{"compound": "Pd3PtAu2In6", "space_group": "Immm", "method": "PBEsol", "calculated density [g/cm^3]": 12.32, "mean distance to the closest neighbouring atom [Å]": 2.825, "a-axis length [Å]": 4.648, "length of lattice vector b [Å]": 6.619, "c [Å]": 14.00, "average bond length from Pt to its 8 closest atoms [Å]": 2.811}
{"compound": "Sn₂Co₂Ni", "space_group": "P6̄m2, hexagonal", "method": "r2SCAN", "remark": "not the ground state", "calculated density [g/cm^3]": 8.870, "mean distance to the closest neighbouring atom [Å]": 2.472, "a-axis length [Å]": 4.218, "c [Å]": 5.030, "average Co-site bond length (11 nearest neighbors) [Å]": 2.701}
{"compound": "TlNaS", "space_group": "P3m1, trigonal", "method": "r2SCAN", "calculated density [g/cm^3]": 5.270, "mean distance to the closest neighbouring atom [Å]": 2.769, "a-axis length [Å]": 4.085, "c [Å]": 5.656, "average Na-site bond length (3 nearest neighbors) [Å]": 2.731}
{"compound": "RbCl", "space_group": "R3m, rhombohedral", "method": "r2SCAN", "calculated density [g/cm^3]": 2.785, "mean distance to the closest neighbouring atom [Å]": 3.297, "a-axis length [Å]": 4.556, "c [Å]": 24.06, "closest interatomic contact involving rubidium [Å]": 3.288, "measured": "RbCl (cubic, Fm-3m): density 2.76 g/cm³ (298 K)"}
{"compound": "In3GaAlAs5", "space_group": "Imm2", "method": "r2SCAN", "calculated density [g/cm^3]": 5.192, "mean distance to the closest neighbouring atom [Å]": 2.541, "a-axis length [Å]": 4.188, "length of lattice vector b [Å]": 4.188, "c [Å]": 29.75, "average As-site bond length (4 nearest neighbors) [Å]": 2.570}
{"compound": "SnBaTe", "space_group": "P6̄m2, hexagonal", "method": "r2SCAN", "calculated density [g/cm^3]": 5.796, "mean distance to the closest neighbouring atom [Å]": 3.310, "a-axis length [Å]": 5.305, "c [Å]": 4.509, "average Sn-site bond length (3 nearest neighbors) [Å]": 3.063}
{"compound": "BeCsBrCl₂", "space_group": "Cc, monoclinic", "method": "r2SCAN", "calculated density [g/cm^3]": 3.097, "mean distance to the closest neighbouring atom [Å]": 2.346, "a-axis length [Å]": 7.424, "length of lattice vector b [Å]": 14.16, "c [Å]": 5.973, "∠(a, c) of the conventional cell [degrees]": 90.12}
{"compound": "InSiCN", "space_group": "P3m1, trigonal", "method": "r2SCAN", "calculated density [g/cm^3]": 5.567, "mean distance to the closest neighbouring atom [Å]": 1.895, "a-axis length [Å]": 3.255, "c [Å]": 5.491, "average In-site bond length (4 nearest neighbors) [Å]": 2.142}
{"compound": "SnCuSr", "space_group": "P6₃/mmc, hexagonal", "method": "PBEsol", "calculated density [g/cm^3]": 5.682, "mean distance to the closest neighbouring atom [Å]": 2.851, "a-axis length [Å]": 4.412, "c [Å]": 9.359, "average Sn-site bond length (3 nearest neighbors) [Å]": 2.547}
{"compound": "BiCu₄In₄Sb₃", "space_group": "P4̄3m, cubic", "method": "r2SCAN", "calculated density [g/cm^3]": 7.909, "mean distance to the closest neighbouring atom [Å]": 2.777, "a-axis length [Å]": 6.466, "average Cu-site bond length (8 nearest neighbors) [Å]": 2.801}
{"compound": "LiBiO2", "space_group": "C2/c", "method": "PBEsol", "calculated density [g/cm^3]": 6.864, "mean distance to the closest neighbouring atom [Å]": 1.965, "a-axis length [Å]": 7.849, "length of lattice vector b [Å]": 7.454, "c [Å]": 5.350, "average Li-site bond length (6 nearest neighbors) [Å]": 2.287}
{"compound": "Zr₄InScN₆", "space_group": "C2/m, monoclinic", "method": "r2SCAN", "calculated density [g/cm^3]": 6.970, "mean distance to the closest neighbouring atom [Å]": 2.271, "a-axis length [Å]": 16.87, "length of lattice vector b [Å]": 3.243, "c [Å]": 5.609, "∠(a, c) of the conventional cell [degrees]": 109.1}
{"compound": "CuIn4P4Se", "space_group": "R3m", "method": "r2SCAN", "calculated density [g/cm^3]": 4.889, "mean distance to the closest neighbouring atom [Å]": 2.477, "a-axis length [Å]": 4.139, "c [Å]": 49.84, "average Cu-site bond length (4 nearest neighbors) [Å]": 2.411}
{"compound": "BPO₄", "space_group": "F4̄3m, cubic", "method": "r2SCAN", "calculated density [g/cm^3]": 2.208, "mean distance to the closest neighbouring atom [Å]": 1.458, "a-axis length [Å]": 6.827, "average P-site bond length (4 nearest neighbors) [Å]": 1.509, "measured": "BPO4 (I-4): density 2.81 g/cm³"}
{"compound": "Ga₂In₂P₃Sb", "space_group": "R3m, rhombohedral", "method": "r2SCAN", "calculated density [g/cm^3]": 4.823, "mean distance to the closest neighbouring atom [Å]": 2.487, "a-axis length [Å]": 4.139, "c [Å]": 40.64, "average P-site bond length (4 nearest neighbors) [Å]": 2.517}
{"compound": "TlSr₂RbI₆", "space_group": "R3, rhombohedral", "method": "HSE06", "calculated density [g/cm^3]": 4.085, "mean distance to the closest neighbouring atom [Å]": 3.343, "a-axis length [Å]": 8.770, "c [Å]": 22.45, "average bond length from Sr to its 6 closest atoms [Å]": 3.293}
{"compound": "CdCuSi", "space_group": "F-43m", "method": "r2SCAN", "calculated density [g/cm^3]": 6.413, "mean distance to the closest neighbouring atom [Å]": 2.579, "a-axis length [Å]": 5.956, "average Cd-site bond length (4 nearest neighbors) [Å]": 2.579}
{"compound": "Zr3RuAl3Sn2", "space_group": "P-62m", "method": "r2SCAN", "calculated density [g/cm^3]": 6.561, "mean distance to the closest neighbouring atom [Å]": 2.674, "a-axis length [Å]": 7.006, "c [Å]": 4.127, "average Zr-site bond length (11 nearest neighbors) [Å]": 3.094}
{"compound": "AlScNAs", "space_group": "R3m, rhombohedral", "method": "PBEsol", "calculated density [g/cm^3]": 3.803, "mean distance to the closest neighbouring atom [Å]": 2.139, "a-axis length [Å]": 3.587, "c [Å]": 37.82, "avg. 1NN shell distance (Sc site) [Å]": 2.136}
{"compound": "In2B2AsP3", "space_group": "Pm", "method": "r2SCAN", "calculated density [g/cm^3]": 4.730, "mean distance to the closest neighbouring atom [Å]": 2.130, "a-axis length [Å]": 6.015, "length of lattice vector b [Å]": 3.641, "c [Å]": 6.718, "∠(a, c) of the conventional cell [degrees]": 90.29}
{"compound": "GaMo₂C", "space_group": "C2/m, monoclinic", "method": "r2SCAN", "calculated density [g/cm^3]": 8.434, "mean distance to the closest neighbouring atom [Å]": 2.243, "a-axis length [Å]": 5.204, "length of lattice vector b [Å]": 3.045, "c [Å]": 6.921, "∠(a, c) of the conventional cell [degrees]": 100.8, "measured": "GaMo2C (P63/mmc): density 8.79 g/cm³ (theoretical density from lattice parameters)"}
{"compound": "Ir₃Na₃Se₅S", "space_group": "Cm, monoclinic", "method": "HSE06", "calculated density [g/cm^3]": 7.415, "mean distance to the closest neighbouring atom [Å]": 2.582, "a-axis length [Å]": 6.522, "length of lattice vector b [Å]": 11.30, "c [Å]": 6.875, "∠(a, c) of the conventional cell [degrees]": 108.5}
{"compound": "Al₃RuPtRh", "space_group": "P4mm, tetragonal", "method": "PBEsol", "calculated density [g/cm^3]": 9.861, "mean distance to the closest neighbouring atom [Å]": 2.564, "a-axis length [Å]": 3.026, "c [Å]": 8.825, "average Ru-site bond length (8 nearest neighbors) [Å]": 2.551}
{"compound": "HfZrBa₂O₆", "space_group": "P4/mmm, tetragonal", "method": "HSE06", "calculated density [g/cm^3]": 7.306, "mean distance to the closest neighbouring atom [Å]": 2.255, "a-axis length [Å]": 4.175, "c [Å]": 8.352, "average Hf-site bond length (6 nearest neighbors) [Å]": 2.083}